SrSiN$_2$ (No. 14), substitutional aluminum impurity at the silicon site, optimal growth conditions for forming the defect by r²SCAN with HSE06 band edges (remark: further charges may be stable) → formation energy with Fermi level at valence band top (charge +1) 2.43 eV, formation energy with Fermi level at valence band top (charge 0) 1.51 eV, formation energy with Fermi level at valence band top (charge -1) 2.10 eV